Computed values

We ran DFT (r2SCAN) on Ni4BeSi7 (P-43m) and found that its E_f is -0.39 eV per atom.
When BaSrRuNbO6 (Fddd) (element: O, hole: whole) is calculated with r2SCAN, with a whole hole (remark: may be 1 to 2 eV off in a magnet with no gap), the O K-edge energy at the first inflection point (full core hole) is 530.4 eV, the energy of the first absorption maximum at the oxygen K edge in the full-core-hole (FCH) approximation is 531.2 eV and the O K-edge XANES main peak position with a full core hole is 535.2 eV.
When BaCa2O3 (Pmma) is calculated with DFT (r2SCAN), the volume is 16.1 Å³/atom.
When Mg2FeGaMo2O8 (Pmma) is calculated with r2SCAN+U, the G is 76 GPa and the E-modulus is 200 GPa.
We ran DFT (r2SCAN) on LaMn3AlN4 (P2/m) and found that its volume is 12.0 Å³/atom.
When NiPd5Te (P4/mmm) is calculated with DFT (r2SCAN), the mass density is 10.35 g/cm³, the ΔE vs. competing phases is 49 meV atom⁻¹, the cohesion energy is 4.05 eV per atom and the density of states at the Fermi energy is 0.43 per eV per atom.
When AlSbO3 (R-3) is calculated with r2SCAN+rVV10, the mass density is 4.70 g/cm³ and the cohesion energy is 5.43 eV per atom.
When SrY3HfN5 (P2_1/m) is calculated with DFT (r2SCAN), the mass density is 6.90 g/cm³, the ΔE vs. competing phases is 16 meV atom⁻¹ and the cohesion energy is 6.25 eV per atom.